Calculated properties

EuMn2AsN [Cmcm] by PBEsol => f-electron excitation energy to the unoccupied bands in the Hubbard-I approximation 0.0 eV
Ce4Si3 [I-43d] by PBEsol => f-electron excitation energy to the unoccupied bands in the Hubbard-I approximation 1.3 eV
CeGd3O6 [Ia-3] by PBEsol => f-electron excitation energy to the unoccupied bands in the Hubbard-I approximation 2.6 eV